DFT (r2SCAN) run on trigonal Bi6Al5IrW6O36 [P321], (11-20) face (remark: may be polar) finished: surface formation energy = 1.02 J m-2
DFT (r2SCAN) run on tetragonal Sc4WRu5 [P4/m], (310) face finished: surface formation energy = 2.43 J m-2
DFT (r2SCAN) run on triclinic Sc3Ge6SbTe12 [P-1], (100) face (remark: perhaps lowered by a distortion) finished: surface formation energy = 0.25 J m-2
DFT (r2SCAN) run on Rh5Ge3 [R-3m], (10-14) surface finished: surface formation energy = 1.61 J m-2
DFT (r2SCAN) run on Mn23B2C4 [Imm2], (121) surface finished: surface formation energy = 1.86 J m-2
DFT (r2SCAN) run on monoclinic Sc3C2 [C2/m], (10-1) face finished: surface formation energy = 1.38 J m-2
r²SCAN+rVV10 run on orthorhombic NaY2Rh2O7 [Cmc21], (201) face (remark: may be polar) finished: surface formation energy = 1.57 J m-2
DFT (r2SCAN) run on hexagonal ScNbN2 [P63/mmc], (20-21) face finished: surface formation energy = 2.51 J m-2